Relaxed structures from a DFT study of interstitial H near the interface of orthorhombic Hf0.5Zr0.5O2(100) on amorphous Al2O3

They can include metastable forms and reference structures, such as a clean host or a free molecule. Learned potentials proposed many of the starting structures, and made any amorphous part.

A periodic cell (Al54HHf25O181Zr25, net moment 1 μB), relaxed in r2SCAN:
286
Lattice="11.3069 0 0 0.0483 11.343 0 0 0 24.4208" pbc="T T T"
O 7.109 3.958 0.033
O 6.194 1.594 0.082
O 3.613 8.183 0.113
O 7.516 8.701 0.12
O 4.482 10.777 0.094
O 1.378 3.408 0.158
O 4.692 4.482 0.222
O 8.616 6.121 0.152
O 10.078 10.081 0.379
O 8.997 2.178 0.509
O 11.125 6.451 0.512
O 1.811 10.984 0.523
Zr 6.424 11.095 0.938
Zr 1.909 1.65 1.133
Zr 8.864 4.25 1.144
Zr 4.139 6.388 1.055
Zr 11.1 8.321 1.232
Hf 1.073 5.067 1.416
Hf 9.876 0.615 1.547
Hf 5.54 3.04 1.456
Hf 7.547 7.212 1.504
Hf 3.252 9.733 1.462
O 3.787 1.819 1.795
O 8.169 10.946 1.964
O 10.651 4.039 2.07
O 1.551 8.592 2.064
O 5.931 6.158 2.226
O 9.442 7.917 2.415
O 0.416 1.132 2.494
O 2.796 5.634 2.527
O 5.093 10.208 2.468
O 7.311 3.406 2.556
O 6.066 1.213 2.696
O 3.869 7.994 2.73
O 1.633 3.391 2.778
O 8.371 5.668 2.792
O 10.58 10.263 2.857
O 0.376 6.402 3.098
O 7.097 8.534 3.108
O 2.647 10.933 3.124
O 9.396 1.754 3.221
O 4.877 3.93 3.218
Zr 4.354 0.637 3.723
Zr 8.807 9.655 3.709
Zr 11.149 2.888 3.782
Zr 2.118 7.426 3.79
Zr 6.593 5.125 3.867
Hf 7.559 1.839 4.073
Hf 3.072 4.08 4.113
Hf 9.883 6.365 4.073
Hf 5.329 8.652 4.089
Hf 0.807 10.893 4.099
O 3.172 2.015 4.621
O 0.945 8.856 4.645
O 7.715 11.112 4.622
O 10.002 4.333 4.66
O 5.441 6.611 4.696
O 0.149 1.274 5.133
O 2.414 5.819 5.132
O 9.218 8.091 5.091
O 4.689 10.388 5.124
O 6.941 3.526 5.191
O 5.803 1.301 5.369
O 1.312 3.547 5.407
O 8.096 5.829 5.382
O 3.556 8.124 5.381
O 10.364 10.367 5.431
O 8.841 2.014 5.833
O 4.348 4.282 5.843
O 11.129 6.558 5.814
O 6.626 8.845 5.807
O 2.088 11.074 5.838
Zr 1.955 1.782 6.411
Zr 8.752 4.08 6.42
Zr 4.231 6.36 6.412
Zr 11.011 8.627 6.405
Zr 6.512 10.9 6.393
Hf 9.984 0.609 6.727
Hf 5.501 2.87 6.75
Hf 0.968 5.139 6.728
Hf 7.77 7.417 6.715
Hf 3.264 9.692 6.745
O 3.794 1.702 7.294
O 10.589 3.972 7.302
O 6.088 6.246 7.252
O 1.544 8.572 7.294
O 8.322 10.809 7.309
O 0.46 1.101 7.744
O 2.739 5.649 7.72
O 7.269 3.403 7.78
O 9.529 7.943 7.768
O 5.057 10.192 7.805
O 6.157 1.146 8.038
O 8.46 5.665 7.995
O 3.909 7.948 8.004
O 10.656 10.194 8.035
O 1.62 3.38 8.058
O 9.406 1.755 8.49
O 4.903 3.969 8.494
O 0.382 6.28 8.457
O 7.169 8.499 8.458
O 2.692 10.797 8.504
Zr 6.63 5.157 9.025
Zr 2.13 7.378 9.017
Zr 4.399 0.575 9.053
Zr 11.115 2.855 9.062
Zr 8.849 9.708 9.088
Hf 0.83 10.813 9.302
Hf 7.611 1.853 9.428
Hf 3.103 4.004 9.37
Hf 9.891 6.388 9.358
Hf 5.391 8.577 9.409
O 5.371 6.533 9.829
O 3.196 1.961 9.932
O 0.935 8.802 9.918
O 10.068 4.361 9.999
O 7.718 11.173 9.973
O 0.197 1.182 10.319
O 2.443 5.723 10.254
O 7.003 3.581 10.383
O 9.31 8.109 10.425
O 4.745 10.327 10.518
O 8.065 5.888 10.553
O 10.31 10.431 10.636
O 5.742 1.344 10.721
O 1.312 3.471 10.731
O 3.526 8.06 10.671
O 6.794 8.895 11.007
O 8.895 2.019 11.171
O 4.363 4.23 11.227
O 11.123 6.599 11.195
O 2.111 10.905 11.194
Zr 1.895 1.546 11.541
Zr 4.109 6.273 11.648
Zr 8.636 4.168 11.668
Zr 11.071 8.753 11.659
Zr 6.524 10.865 11.714
Hf 0.811 5.047 11.903
Hf 7.892 7.428 11.969
Hf 3.397 9.539 12.12
Hf 10.018 0.611 12.175
Hf 5.363 2.749 12.214
O 5.918 6.842 12.344
O 10.463 4.107 12.672
O 2.356 5.934 12.742
O 8.453 10.682 12.708
O 3.45 1.97 12.758
O 1.513 8.535 12.801
O 0.406 1.62 12.946
O 7.117 3.404 12.994
O 8.339 5.726 13.111
O 9.687 8.091 13.147
O 11.12 10.357 13.125
O 6.131 0.93 13.225
O 5.205 9.807 13.189
O 3.825 7.712 13.441
O 7.388 8.285 13.826
O 9.435 1.955 13.912
O 1.39 3.868 13.902
Al 5.634 7.814 13.894
O 2.869 10.458 13.901
Al 10.987 2.953 13.952
O 4.434 3.815 14.123
Al 2.119 7.163 14.063
Al 8.685 9.521 14.089
Al 2.919 2.904 14.179
Al 1.204 9.925 14.204
Al 7.945 2.739 14.383
O 0.314 6.357 14.487
Al 7.686 5.751 14.749
O 5.94 6.097 14.797
Al 10.189 7.367 14.757
Al 6.415 0.358 14.858
Al 4.22 9.973 15.006
Al 4.488 5.181 15.199
O 1.586 8.43 15.298
O 7.795 10.574 15.275
O 8.14 4.165 15.422
Al 0.989 4.939 15.418
O 2.775 5.826 15.353
O 10.046 9.068 15.418
O 7.003 1.844 15.518
O 2.382 2.103 15.549
O 5.274 8.546 15.489
O 10.854 3.789 15.599
O 0.78 10.99 15.646
O 8.873 6.671 15.738
O 5.072 11.342 15.811
Al 1.671 0.918 16.509
O 3.237 9.954 16.525
Al 11.024 9.979 16.602
Al 9.408 4.026 16.679
H 10.443 5.74 16.671
O 4.473 4.887 16.951
Al 6.106 8.176 17.001
Al 2.221 8.648 16.956
Al 8.22 10.326 16.973
Al 7.336 2.012 17.214
O 1.239 5.18 17.249
O 9.086 2.362 17.289
O 6.62 6.496 17.442
O 7.845 8.661 17.357
Al 2.966 5.663 17.494
O 9.826 10.925 17.457
Al 4.341 11.018 17.496
O 0.484 1.417 17.748
Al 8.502 6.914 17.729
O 7.311 0.316 17.768
O 3.106 7.39 17.774
O 0.717 9.162 17.818
O 2.793 0.648 17.862
Al 5.963 4.871 17.918
O 5.331 9.439 17.928
O 6.431 3.216 17.953
O 8.85 5.081 18.019
Al 10.128 1.232 18.186
O 10.306 7.137 18.296
Al 0.235 5.843 18.581
O 5.057 0.303 19.013
Al 1.647 1.1 19.178
O 3.132 5.361 19.317
Al 0.046 8.336 19.321
Al 6.888 0.107 19.479
O 1.217 6.994 19.484
Al 4.983 9.242 19.613
O 10.822 4.716 19.73
O 5.867 4.967 19.681
O 7.962 6.85 19.727
O 10.177 2.085 19.777
O 1.661 2.856 19.752
Al 3.058 7.252 19.771
O 3.204 9.217 19.833
O 4.978 7.504 19.88
Al 9.019 5.139 19.96
O 0.526 11.192 19.976
O 8.73 0.154 20.075
O 9.829 8.913 20.138
Al 3.043 3.891 20.249
O 4.437 2.845 20.315
O 8.117 3.692 20.33
O 6.784 1.633 20.378
Al 0.058 3.195 20.404
Al 6.263 3.386 20.446
Al 6.293 6.488 20.354
O 6.405 10.014 20.36
O 2.757 0.559 20.518
Al 4.441 1.092 20.451
Al 8.578 1.96 20.651
Al 2.046 10.253 20.75
Al 10.236 10.606 20.662
O 0.827 8.936 20.974
Al 8.902 7.713 21.148
O 9.314 5.999 21.556
O 3.032 7.179 21.808
O 2.504 4.299 21.94
O 4.999 0.306 21.972
O 7.74 8.724 22.049
O 0.193 2.761 22.116
O 6.418 6.272 22.087
Al 6.322 10.304 22.109
O 6.198 3.537 22.267
O 8.715 2.061 22.419
O 0.461 6.351 22.438
Al 0.272 8.112 22.412
O 2.776 10.105 22.419
O 10.3 10.573 22.413
Al 2.123 5.905 22.648
O 5.291 8.904 22.565
Al 3.587 8.561 22.807
Al 1.773 2.981 22.91
O 9.865 7.991 22.898
Al 3.638 0.146 23.11
Al 6.586 7.794 23.124
Al 10.052 6.001 23.29
O 2.722 1.606 23.385
Al 7.244 2.501 23.361
Al 10.169 2.466 23.428
Al 6.043 4.989 23.403
Al 8.847 9.593 23.411
O 7.434 10.883 23.387
O 10.028 4.226 23.769
O 0.817 8.935 23.833
Al 0.253 10.68 23.82
O 11.148 1.098 24.229
O 5.915 6.692 24.34
O 2.413 5.84 24.377

A periodic cell (Al54HHf25O181Zr25, charge +1), relaxed in r2SCAN:
286
Lattice="11.3069 0 0 0.0483 11.343 0 0 0 24.4208" pbc="T T T"
O 7.107 3.95 0.022
O 6.192 1.59 0.078
O 3.615 8.184 0.109
O 7.502 8.711 0.13
O 4.48 10.786 0.096
O 1.375 3.405 0.159
O 4.691 4.481 0.223
O 8.612 6.12 0.152
O 10.075 10.085 0.383
O 9.014 2.178 0.527
O 11.122 6.448 0.527
O 1.801 10.977 0.541
Zr 6.431 11.079 0.913
Zr 4.135 6.385 1.048
Zr 1.906 1.643 1.125
Zr 8.864 4.245 1.133
Zr 11.098 8.326 1.224
Hf 5.537 3.033 1.447
Hf 1.069 5.062 1.412
Hf 9.88 0.61 1.542
Hf 7.542 7.208 1.497
Hf 3.248 9.728 1.45
O 3.783 1.812 1.805
O 8.169 10.944 1.974
O 10.645 4.04 2.08
O 1.548 8.581 2.07
O 5.927 6.154 2.228
O 9.439 7.91 2.413
O 0.416 1.126 2.498
O 7.307 3.4 2.548
O 2.793 5.628 2.531
O 5.09 10.199 2.467
O 6.066 1.205 2.69
O 3.868 7.984 2.727
O 1.631 3.384 2.78
O 8.369 5.662 2.797
O 10.587 10.247 2.854
O 0.377 6.385 3.12
O 7.095 8.527 3.111
O 2.648 10.92 3.132
O 9.398 1.744 3.228
O 4.875 3.922 3.221
Zr 4.35 0.634 3.703
Zr 8.806 9.646 3.69
Zr 11.146 2.88 3.771
Zr 2.115 7.417 3.781
Zr 6.59 5.116 3.854
Hf 7.555 1.828 4.05
Hf 3.067 4.077 4.103
Hf 9.88 6.353 4.067
Hf 5.322 8.651 4.071
Hf 0.807 10.884 4.089
O 3.169 2.01 4.628
O 7.716 11.103 4.628
O 9.999 4.321 4.667
O 5.446 6.607 4.701
O 0.944 8.845 4.656
O 0.151 1.265 5.133
O 2.415 5.813 5.145
O 9.217 8.079 5.086
O 4.688 10.382 5.125
O 6.941 3.513 5.177
O 5.796 1.293 5.36
O 1.304 3.548 5.416
O 8.096 5.813 5.394
O 3.553 8.118 5.375
O 10.358 10.357 5.428
O 8.842 2.005 5.832
O 4.343 4.279 5.846
O 11.125 6.544 5.841
O 6.621 8.841 5.808
O 2.084 11.065 5.844
Zr 1.954 1.775 6.395
Zr 8.754 4.056 6.399
Zr 4.231 6.353 6.395
Zr 11.005 8.615 6.394
Zr 6.516 10.895 6.37
Hf 9.987 0.597 6.71
Hf 5.497 2.862 6.721
Hf 0.969 5.13 6.734
Hf 7.76 7.413 6.692
Hf 3.267 9.687 6.723
O 3.788 1.701 7.302
O 10.584 3.984 7.32
O 6.088 6.231 7.25
O 1.543 8.556 7.305
O 8.321 10.807 7.319
O 0.46 1.086 7.738
O 2.737 5.646 7.748
O 7.258 3.395 7.754
O 9.518 7.92 7.751
O 5.058 10.188 7.805
O 6.153 1.136 8.024
O 8.446 5.653 8.024
O 3.921 7.941 7.989
O 10.654 10.173 8.036
O 1.619 3.369 8.062
O 9.411 1.755 8.481
O 4.902 3.961 8.496
O 0.376 6.262 8.536
O 7.173 8.498 8.457
O 2.699 10.779 8.508
Zr 4.393 0.583 9.044
Zr 6.615 5.143 9.01
Zr 2.138 7.384 9.002
Zr 11.118 2.838 9.051
Zr 8.847 9.696 9.075
Hf 9.851 6.348 9.329
Hf 0.837 10.798 9.281
Hf 7.604 1.834 9.372
Hf 3.102 3.99 9.361
Hf 5.377 8.617 9.362
O 5.408 6.559 9.818
O 3.191 1.951 9.95
O 0.919 8.761 9.924
O 10.065 4.341 10.018
O 7.734 11.181 9.98
O 0.215 1.167 10.295
O 7.06 3.569 10.336
O 2.407 5.713 10.295
O 9.37 8.075 10.391
O 4.76 10.342 10.518
O 8.071 5.87 10.633
O 3.55 8.065 10.647
O 10.302 10.452 10.646
O 5.749 1.368 10.713
O 1.327 3.43 10.736
O 6.821 8.932 10.983
O 8.919 2.025 11.158
O 4.394 4.244 11.198
O 2.091 10.872 11.191
Zr 1.875 1.504 11.551
Zr 8.642 4.07 11.633
Zr 4.202 6.3 11.609
O 11.07 6.539 11.553
Zr 11.107 8.823 11.68
Zr 6.528 10.909 11.723
Hf 1.067 5.002 11.935
Hf 7.862 7.507 11.904
Hf 3.429 9.539 12.125
Hf 9.989 0.589 12.188
Hf 5.335 2.754 12.23
O 5.978 6.839 12.358
O 10.511 4.352 12.747
O 8.46 10.641 12.733
O 3.437 1.961 12.752
O 2.578 5.873 12.786
O 1.553 8.525 12.774
O 0.326 1.679 12.916
O 7.074 3.525 12.971
O 9.699 8.087 13.065
O 11.151 10.371 13.142
O 6.131 0.984 13.217
O 8.544 5.806 13.213
Al 10.271 6.32 13.246
O 5.263 9.816 13.167
O 3.858 7.765 13.415
O 9.366 2.158 13.851
Al 10.963 3.035 13.948
O 1.422 3.837 13.868
Al 5.637 7.83 13.919
O 7.437 8.146 13.904
O 2.885 10.455 13.893
Al 2.154 7.167 14.038
O 4.447 3.774 14.146
Al 2.933 2.864 14.2
O 0.426 6.258 14.223
Al 8.685 9.465 14.159
Al 1.225 9.893 14.236
Al 7.874 2.898 14.408
Al 7.684 5.977 14.814
O 5.907 6.117 14.784
Al 6.381 0.419 14.873
Al 4.22 9.987 15.033
Al 4.483 5.163 15.206
O 7.667 10.572 15.23
O 1.593 8.393 15.282
O 8.095 4.328 15.434
Al 1.009 4.991 15.398
O 2.769 5.818 15.353
O 6.984 1.917 15.508
O 2.342 2.084 15.547
O 5.287 8.573 15.501
O 10.811 3.949 15.567
O 9.755 9.284 15.616
H 9.301 7.629 15.737
O 0.776 10.963 15.657
O 4.975 0.052 15.803
O 8.889 6.748 15.919
Al 1.67 0.89 16.524
O 3.215 9.957 16.516
Al 10.995 9.997 16.642
Al 9.368 4.078 16.674
Al 8.334 10.278 16.865
O 4.444 4.876 16.954
Al 6.102 8.2 17.041
Al 2.203 8.64 16.952
Al 7.344 1.997 17.216
O 9.096 2.396 17.221
O 1.162 5.27 17.217
O 6.606 6.495 17.448
O 7.809 8.683 17.439
Al 2.93 5.668 17.5
Al 4.333 11.022 17.502
O 9.861 10.984 17.546
O 7.368 0.294 17.724
O 0.509 1.464 17.745
Al 8.498 6.938 17.847
O 3.098 7.391 17.772
O 0.713 9.162 17.824
O 2.787 0.632 17.874
O 6.469 3.237 17.941
Al 5.939 4.874 17.917
O 5.271 9.442 17.936
O 8.944 5.106 18.039
Al 10.149 1.296 18.148
O 10.306 7.154 18.355
Al 0.215 5.866 18.621
O 5.088 0.341 18.97
Al 1.66 1.101 19.193
O 3.103 5.349 19.307
Al 0.045 8.348 19.338
Al 6.915 0.089 19.436
O 1.222 7.005 19.508
Al 4.968 9.23 19.623
O 5.854 4.967 19.678
O 7.953 6.85 19.739
O 10.151 2.088 19.76
O 1.659 2.845 19.769
O 10.847 4.715 19.776
Al 3.049 7.254 19.778
O 4.968 7.492 19.879
O 3.198 9.21 19.855
Al 9.042 5.122 19.98
O 0.54 11.213 20.003
O 8.696 0.143 20.155
O 9.83 8.928 20.163
O 6.77 1.633 20.348
O 4.437 2.851 20.305
O 8.114 3.691 20.34
Al 3.037 3.886 20.254
O 6.389 10.015 20.339
Al 4.483 1.096 20.431
Al 0.052 3.173 20.411
Al 6.259 3.387 20.431
Al 6.282 6.481 20.36
O 2.795 0.555 20.516
Al 8.56 1.946 20.658
Al 10.233 10.624 20.668
Al 2.05 10.264 20.761
O 0.829 8.949 20.987
Al 8.903 7.723 21.154
O 9.309 6.008 21.565
O 3.034 7.175 21.816
O 2.498 4.296 21.946
O 5.025 0.315 21.968
O 0.185 2.74 22.121
O 6.415 6.277 22.091
O 7.736 8.735 22.053
Al 6.342 10.303 22.087
O 6.179 3.541 22.256
O 8.701 2.067 22.429
O 0.456 6.357 22.45
Al 0.267 8.119 22.415
O 2.778 10.115 22.432
O 10.308 10.577 22.424
Al 2.117 5.905 22.648
O 5.292 8.915 22.561
Al 3.587 8.566 22.8
Al 1.769 2.973 22.907
O 9.861 7.996 22.914
Al 3.657 0.156 23.093
Al 6.579 7.801 23.125
Al 7.215 2.501 23.336
Al 10.052 6.003 23.291
O 2.722 1.601 23.394
Al 10.164 2.461 23.431
Al 6.04 4.99 23.397
Al 8.853 9.6 23.408
O 7.438 10.885 23.388
O 10.031 4.225 23.772
O 0.817 8.934 23.841
Al 0.256 10.681 23.819
O 11.154 1.097 24.236
O 5.914 6.693 24.343
O 2.41 5.838 24.381

A periodic cell (Al54HHf25O181Zr25, charge -1), relaxed in r2SCAN:
286
Lattice="11.3069 0 0 0.0483 11.343 0 0 0 24.4208" pbc="T T T"
O 6.176 1.594 0.058
O 1.351 3.401 0.147
O 8.594 6.12 0.144
O 3.593 8.178 0.107
O 7.497 8.708 0.132
O 4.459 10.784 0.092
O 4.683 4.483 0.213
O 10.069 10.074 0.371
O 11.108 6.441 0.513
O 1.798 10.97 0.517
O 9.045 2.187 0.557
Zr 6.42 11.091 0.915
Zr 4.125 6.384 1.046
Zr 1.899 1.645 1.114
Zr 8.849 4.242 1.128
Zr 11.093 8.31 1.216
Hf 5.535 3.037 1.439
Hf 1.058 5.062 1.411
Hf 9.879 0.603 1.541
Hf 7.531 7.204 1.499
Hf 3.245 9.727 1.455
O 3.777 1.82 1.781
O 8.162 10.945 1.958
O 10.635 4.053 2.076
O 1.543 8.582 2.057
O 5.918 6.145 2.226
O 9.436 7.911 2.409
O 0.415 1.127 2.486
O 7.304 3.402 2.54
O 2.789 5.628 2.522
O 5.09 10.201 2.46
O 6.061 1.212 2.683
O 3.864 7.989 2.725
O 1.625 3.388 2.769
O 8.36 5.664 2.79
O 10.579 10.254 2.856
O 0.373 6.398 3.099
O 7.092 8.526 3.107
O 2.645 10.927 3.119
O 9.398 1.738 3.232
O 4.872 3.919 3.21
Zr 4.352 0.634 3.711
Zr 8.802 9.648 3.699
Zr 11.142 2.885 3.773
Zr 2.113 7.422 3.784
Zr 6.586 5.119 3.862
Hf 7.558 1.832 4.062
Hf 3.068 4.077 4.103
Hf 9.877 6.359 4.065
Hf 5.325 8.652 4.083
Hf 0.804 10.891 4.095
O 3.169 2.01 4.611
O 0.947 8.854 4.643
O 7.712 11.106 4.614
O 9.999 4.329 4.658
O 5.441 6.609 4.691
O 0.15 1.272 5.128
O 2.416 5.817 5.127
O 9.218 8.088 5.086
O 4.689 10.387 5.117
O 6.944 3.521 5.183
O 5.803 1.298 5.362
O 1.313 3.545 5.401
O 8.095 5.825 5.379
O 3.557 8.122 5.376
O 10.367 10.364 5.43
O 8.836 2.008 5.832
O 4.352 4.279 5.833
O 11.129 6.555 5.809
O 6.625 8.842 5.801
O 2.089 11.072 5.832
Zr 1.958 1.781 6.406
Zr 8.755 4.077 6.417
Zr 4.235 6.359 6.408
Zr 11.013 8.625 6.403
Zr 6.516 10.899 6.388
Hf 9.985 0.608 6.725
Hf 5.505 2.868 6.745
Hf 0.972 5.138 6.723
Hf 7.774 7.416 6.711
Hf 3.268 9.693 6.74
O 6.093 6.242 7.246
O 3.799 1.7 7.283
O 10.595 3.969 7.292
O 1.546 8.571 7.29
O 8.326 10.803 7.303
O 0.465 1.099 7.736
O 2.744 5.649 7.714
O 7.274 3.404 7.779
O 9.535 7.94 7.765
O 5.062 10.192 7.795
O 6.162 1.146 8.034
O 8.466 5.665 7.99
O 3.916 7.948 7.996
O 10.659 10.194 8.035
O 1.626 3.38 8.051
O 7.177 8.498 8.449
O 9.41 1.753 8.483
O 4.909 3.969 8.488
O 0.389 6.278 8.453
O 2.697 10.796 8.496
Zr 6.639 5.157 9.024
Zr 2.138 7.379 9.014
Zr 4.407 0.573 9.053
Zr 11.122 2.852 9.059
Zr 8.853 9.708 9.095
Hf 0.835 10.812 9.303
Hf 7.618 1.854 9.431
Hf 3.111 4.002 9.368
Hf 9.9 6.387 9.359
Hf 5.4 8.58 9.405
O 5.38 6.535 9.818
O 3.205 1.961 9.92
O 0.945 8.799 9.918
O 10.066 4.358 9.978
O 7.729 11.177 9.966
O 2.454 5.724 10.247
O 0.212 1.185 10.308
O 7.004 3.583 10.391
O 9.324 8.109 10.427
O 8.073 5.891 10.549
O 4.757 10.328 10.5
O 10.325 10.428 10.637
O 5.753 1.343 10.725
O 1.325 3.471 10.721
O 3.537 8.064 10.657
O 6.814 8.903 10.99
O 8.906 2.02 11.155
O 4.376 4.236 11.224
O 11.132 6.59 11.194
O 2.121 10.91 11.184
Zr 1.911 1.549 11.543
Zr 4.124 6.282 11.643
Zr 8.652 4.172 11.669
Zr 11.088 8.749 11.673
Zr 6.528 10.87 11.723
Hf 0.84 5.045 11.904
Hf 7.912 7.437 11.97
Hf 3.404 9.539 12.117
Hf 10.02 0.609 12.175
Hf 5.398 2.767 12.222
O 5.938 6.856 12.327
O 10.484 4.096 12.643
O 3.478 1.979 12.74
O 2.37 5.961 12.727
O 8.466 10.672 12.697
O 1.527 8.54 12.803
O 0.417 1.607 12.934
O 7.155 3.413 13.005
O 8.366 5.737 13.101
O 11.128 10.358 13.131
O 6.165 0.951 13.235
O 9.716 8.084 13.169
O 5.206 9.844 13.151
O 3.849 7.732 13.416
O 7.401 8.31 13.814
O 9.433 1.942 13.883
Al 11.001 2.941 13.927
O 1.435 3.871 13.857
Al 5.652 7.812 13.89
O 2.873 10.474 13.893
O 4.499 3.802 14.118
Al 2.166 7.139 14.097
Al 8.709 9.53 14.097
Al 2.961 2.923 14.164
Al 1.215 9.922 14.213
Al 7.981 2.765 14.414
O 0.352 6.343 14.553
Al 7.731 5.781 14.749
O 5.986 6.122 14.767
Al 10.229 7.366 14.8
Al 6.43 0.402 14.879
Al 4.215 10.005 15.007
Al 4.574 5.167 15.219
O 2.886 5.83 15.313
O 1.619 8.434 15.296
O 7.821 10.619 15.267
O 8.154 4.197 15.44
Al 1.005 4.879 15.442
O 10.066 9.086 15.426
O 2.416 2.107 15.524
O 10.866 3.734 15.521
O 5.283 8.597 15.456
O 7.01 1.889 15.553
O 0.796 11.001 15.655
O 5.027 0.025 15.811
O 8.907 6.671 15.756
Al 1.68 0.95 16.5
O 3.235 9.966 16.528
Al 11.04 9.994 16.618
Al 9.448 4.144 16.722
O 4.644 4.89 16.964
Al 6.109 8.261 16.975
Al 2.234 8.637 16.969
Al 8.246 10.383 16.969
O 1.411 5.112 17.218
H 10.545 5.19 17.156
Al 7.35 2.051 17.257
O 9.092 2.442 17.298
O 7.852 8.735 17.339
O 6.58 6.627 17.413
Al 3.1 5.629 17.51
Al 4.331 11.045 17.499
O 9.851 10.979 17.453
O 0.502 1.464 17.739
Al 8.448 6.96 17.727
O 7.338 0.348 17.79
O 3.129 7.377 17.771
O 0.7 9.122 17.813
O 2.786 0.669 17.862
Al 6.253 4.901 17.914
O 5.311 9.476 17.926
O 8.407 5.082 18.047
Al 10.145 1.301 18.138
O 6.397 3.141 18.116
O 10.216 7.111 18.306
Al 0.163 5.748 18.415
O 5.053 0.329 19.003
Al 1.64 1.113 19.187
O 3.178 5.361 19.341
Al 11.306 8.248 19.298
O 1.163 6.902 19.403
Al 6.866 0.093 19.489
Al 4.934 9.233 19.599
O 10.71 4.684 19.658
O 5.923 5.002 19.66
Al 3.004 7.225 19.741
O 10.153 2.019 19.786
O 1.619 2.866 19.774
O 7.89 6.937 19.753
O 3.155 9.219 19.788
Al 8.923 5.138 19.931
O 4.914 7.515 19.91
O 0.523 11.18 19.972
O 8.67 0.107 20.149
O 9.82 8.907 20.142
Al 3.019 3.893 20.249
O 4.408 2.845 20.293
Al 6.245 3.369 20.327
O 6.744 1.597 20.433
Al 11.298 3.204 20.384
O 8.114 3.641 20.352
Al 6.243 6.521 20.364
O 6.348 10.001 20.357
O 2.752 0.553 20.516
Al 4.439 1.098 20.453
Al 10.222 10.597 20.645
Al 8.549 1.914 20.677
Al 2.013 10.238 20.723
O 0.824 8.88 20.939
Al 8.859 7.723 21.13
O 9.262 6 21.536
O 2.986 7.175 21.809
O 2.476 4.291 21.945
O 4.977 0.302 21.981
O 0.142 2.766 22.104
O 6.378 6.296 22.097
O 7.718 8.745 22.062
Al 6.304 10.298 22.102
O 6.139 3.564 22.205
O 0.423 6.334 22.433
Al 0.244 8.1 22.389
O 2.746 10.094 22.402
O 10.307 10.553 22.401
O 8.671 2.041 22.452
Al 2.089 5.896 22.644
O 5.265 8.91 22.583
Al 3.557 8.551 22.796
Al 1.728 2.969 22.889
O 9.839 7.981 22.898
Al 3.605 0.135 23.097
Al 6.563 7.805 23.133
Al 7.143 2.51 23.269
Al 10.014 5.996 23.261
O 2.685 1.596 23.373
Al 10.137 2.46 23.434
Al 6.022 4.992 23.373
Al 8.835 9.588 23.403
O 7.414 10.88 23.39
O 10.001 4.226 23.758
O 0.801 8.916 23.816
Al 0.245 10.666 23.804
O 11.141 1.083 24.21
O 7.098 3.939 24.409
O 2.395 5.835 24.373
O 5.904 6.698 24.353
